Computed values

[DFT-PBEsol] Ag2InGaTe4 in I-4 (remark: doubtful: it includes the strain energy of another functional's geometry): enthalpy of mixing ΔH_mix from the I-42d end members AgInTe2 and AgGaTe2 = 1.607 meV per atom